DFT results

When trigonal CdSe [P3<sub>2</sub>21] (in the HgSe lattice) is calculated with rVV10, the density of states within about 0.4 eV of the Fermi level is 0.123 states/eV per atom and the highest zone-centre vibration of the computed cell is 179.0 cm⁻¹.
We ran BLYP on orthorhombic Ta<sub>2</sub>NbV<sub>3</sub>Mn<sub>6</sub> [Cmmm] (+1% biaxial strain parallel to (010)) and found that its density of states within about 0.4 eV of the Fermi level is 0.525 states/eV per atom.
When orthorhombic Zr<sub>2</sub>Hf<sub>3</sub>TiO<sub>2</sub> [Imm2] is calculated with vdW-DF2, the density of states within about 0.4 eV of the Fermi level is 0.589 states/eV per atom and the energy of mixing from ZrTi2O and ZrHf2O in the Cmmm structure is 7.901 meV/atom.
We ran rev-vdW-DF2 on trigonal V<sub>3</sub>PtS<sub>3</sub>Se<sub>5</sub> [P3m1] and found that its density of states within about 0.4 eV of the Fermi level is 0.626 states/eV per atom, its spin polarisation near the Fermi level is 44.39 % and its largest spin moment on one atom is 1.073 μB.
When cubic In<sub>4</sub>Co<sub>4</sub>BiSb<sub>3</sub> [P-43m] (uniaxially strained by -1% along [110]) is calculated with rVV10, the density of states within about 0.4 eV of the Fermi level is 0.757 states/eV per atom.
When triclinic TiTa<sub>4</sub>Mo [P-1] is calculated with r²SCAN, the density of states within about 0.4 eV of the Fermi level is 1.185 states/eV per atom.
When CaNi2P2 [#69] (lattice fixed to that of SmNi2P2) is calculated with r²SCAN, the density of states within about 0.4 eV of the Fermi level is 0.512 states/eV per atom.
We ran r²SCAN on monoclinic Sr<sub>2</sub>LaHfO<sub>6</sub> [C2/m] and found that its density of states within about 0.4 eV of the Fermi level is 0.948 states/eV per atom and its highest zone-centre vibration of the computed cell is 687.3 cm⁻¹.
When Pd4SO3 [I-42m] is calculated with GGA-PBEsol, the density of states within about 0.4 eV of the Fermi level is 0.271 states/eV per atom, the shear modulus (Hill average) is 29.14 GPa, the Young's modulus (Hill average) is 82.36 GPa, the highest zone-centre vibration of the computed cell is 552.5 cm⁻¹, the energy of mixing from PdO and PdS in the P42/mmc structure is 33.94 meV/atom and the Poisson's ratio (Hill average) is 0.413.
When LaTaNbIr2 [F222] is calculated with LDA, the density of states within about 0.4 eV of the Fermi level is 0.657 states/eV per atom.
We ran LDA on orthorhombic NbRh<sub>2</sub>Hg [Fmmm] and found that its density of states within about 0.4 eV of the Fermi level is 0.468 states/eV per atom.
We ran LDA on monoclinic Pd<sub>2</sub>InF<sub>8</sub> [C2/m] (uniaxially strained by -0.5% along [010]) and found that its density of states within about 0.4 eV of the Fermi level is 0.259 states/eV per atom, its energy relative to the unstrained cell is 0.083 meV/atom and its uniaxial stress, positive in tension is -0.503 GPa.
When V2Os3 [I4/mmm] is calculated with LDA, the density of states within about 0.4 eV of the Fermi level is 0.866 states/eV per atom.
We ran HSE06 on tetragonal ScRuCo<sub>2</sub>C [P4/mmm] and found that its density of states within about 0.4 eV of the Fermi level is 0.295 states/eV per atom, its spin polarisation near the Fermi level is 25.86 % and its largest spin moment on one atom is 1.708 μB.
When hexagonal SrZn<sub>4</sub>Pd [P-6m2] is calculated with r2SCAN+SOC, the density of states within about 0.4 eV of the Fermi level is 0.469 states/eV per atom and the energy of mixing from SrZn5 and SrPd5 in the P6/mmm structure is -113.4 meV/atom.
When TaWMo2S8 [P3m1] is calculated with GFN1-xTB (tight binding) (remark: doubtful: it relaxed to a cell whose proportions differ from the given one's by over 8%), the density of states within about 0.4 eV of the Fermi level is 0.235 states/eV per atom.
When orthorhombic AuCu<sub>4</sub>In<sub>3</sub> [Pmm2] is calculated with HISS+SOC, the density of states within about 0.4 eV of the Fermi level is 0.300 states/eV per atom.
When tetragonal ZrWMo<sub>2</sub>Si<sub>8</sub> [P4/mmm] is calculated with rev-vdW-DF2, the density of states within about 0.4 eV of the Fermi level is 0.227 states/eV per atom.
We ran r2SCAN+SOC on trigonal Ga<sub>2</sub>AlN<sub>2</sub>As [P3m1] (at 4 GPa) and found that its density of states within about 0.4 eV of the Fermi level is 0.103 states/eV per atom.
When monoclinic In<sub>3</sub>Al<sub>2</sub>GaSb<sub>6</sub> [C2/m] is calculated with HISS, the density of states within about 0.4 eV of the Fermi level is 0.447 states/eV per atom.
We ran r2SCAN+SOC on monoclinic Y<sub>2</sub>ScPt<sub>6</sub>Pd<sub>3</sub> [C2/m] and found that its density of states within about 0.4 eV of the Fermi level is 0.664 states/eV per atom and its energy of mixing from YPt2Pd and ScPt2Pd in the P4/mmm structure is 9.630 meV/atom.
We ran r2SCAN-L on monoclinic TiNiSi<sub>4</sub> [C2/m] and found that its density of states within about 0.4 eV of the Fermi level is 0.370 states/eV per atom.
We ran r²SCAN on orthorhombic BaSrPt<sub>2</sub>Ga<sub>2</sub>Sn<sub>4</sub> [Amm2] and found that its density of states within about 0.4 eV of the Fermi level is 0.336 states/eV per atom, its highest zone-centre vibration of the computed cell is 203.2 cm⁻¹ and its energy of mixing from BaPtGaSn2 and SrPtGaSn2 in the I4mm structure is 1.506 meV/atom.
When rhombohedral Ge<sub>2</sub>Si<sub>3</sub>C<sub>2</sub> [R3m] (at 6 GPa) is calculated with GGA-PBEsol, the density of states within about 0.4 eV of the Fermi level is 0.186 states/eV per atom.